First-principles data

rev-vdW-DF2 gives an ordered monolayer of the sulfonic acid C6H6O3S (R-SO3H → RSO3* + H*, R = phenyl, H* on a surface anion) on clean (10$\bar{1}$0) facet of GaN (molecular coverage 4.06 nm⁻², 2 per periodic cell) (remark: this kind of calculation missed its lab check; such changes were mostly too negative) a work function change upon coating (vacuum level shift, no band bending) of -1.21 eV.

BEEF-vdW on rev-vdW-DF2 geometries gives an ordered monolayer of the alkyne C10H18 (R-C≡CH → RCC* + ½ H2, R = octyl) on adsorbate-free Rh(111) surface (molecular coverage 5.36 nm⁻², 1 per periodic cell) (remark: this kind of calculation missed its lab check; such changes were mostly too negative) a work function change upon coating of -1.39 eV.